DFT results

| formula | symmetry | case | functional | remark | activation energy of diffusion at a fixed vacancy concentration [eV] |
|---|---|---|---|---|---|
| trigonal V₂N (divanadium nitride) | No. 162 | osmium diffusion by exchange with a vacancy, on the V sublattice, in a pair with one V vacancy | PBEsol on r2SCAN geometries | the same calculation in r2SCAN missed its lab check | 2.58 |
| tetragonal WSi₂ (tungsten silicide) | No. 139 | calcium diffusion by exchange with a vacancy, on the Si sublattice, in a pair with one Si vacancy | RPBE on r2SCAN geometries | the same calculation in r2SCAN missed its lab check; may not be converged with the cell's size | 0.52 |
| HfN | Fm-3m | Cd migration by the vacancy mechanism, on N's site, paired with a vacancy of N | optB86b-vdW on r2SCAN geometries | the same calculation in r2SCAN missed its lab check | 2.95 |
| hexagonal TaN (tantalum mononitride) | No. 189 | potassium diffusion by exchange with a vacancy, on the Ta sublattice, in a pair with one Ta vacancy | RPBE on r2SCAN geometries | the same calculation in r2SCAN missed its lab check; may not be converged with the cell's size | 3.95 |